First-principles data

Q: What does DFT (r2SCAN) give for Mo at the hcp Ru Σ7 (21-30)[0001] symmetric tilt GB (Γ = 1/0.61 atoms/nm²) (remark: not checked against measurements; the host has moments that may be an artifact)?
A: The surface binding energy of the solute relative to a substitutional site in bulk Ru, negative for binding, for the site inherited from the cleaved boundary is -0.09 eV.